Computed values

Formula	Case	Theory	Rise of the leaving fragment at t = 13.3 fs [Å]	Rise of the leaving fragment at t = 25.3 fs [Å]	Rise of the leaving fragment at t = 38.8 fs [Å]	Rise of the leaving fragment at t = 55.3 fs [Å]	Rise of the leaving fragment at t = 73.3 fs [Å]	Rise of the leaving fragment at t = 94.3 fs [Å]
HfO2(-111) in its monoclinic phase, terminated by 2.3 terminal and 2.3 bridging OH per square nanometre, with OH then replaced by Br at a density of 3.1 per square nanometre	recoil ejection of HfBr from the surface, kick along the outward normal to the group HfBr as a whole with ligands that it shared with its neighbours, which has 5 Hf-O, 1 Hf-Br and 1 Br-Hf bonds to the surface and whose Hf lies 2.05 Å below the highest atom, 1.31 nm² cell at 0 K, one trajectory after a recoil of 23.82 eV, the departing fragment being the kicked atoms with any ligands that hung on them, less any that have broken away	r2SCAN molecular dynamics	0.55	1.02	1.51	2.04	2.54	3.01